Simulation summary

Calculations on an O atom (bonded to 3 Ga; 3.77 Å from the defect) at an O vacancy holding one H (charge +1; as H on metal; the missing O was bonded to 2 Ga and 1 Zn; nearest metals Ga at 2.0 Å, Ga at 2.0 Å, Zn at 2.6 Å, Ga at 3.1 Å and Ga at 3.3 Å) in amorphous Ga-Zn oxide (Ga:Zn = 5:1) with LAK on r2SCAN geometries (remark: such values missed their lab check; a learned potential made the glass) yield a nuclear quadrupole coupling constant C_Q of ¹⁷O of 5.10 MHz.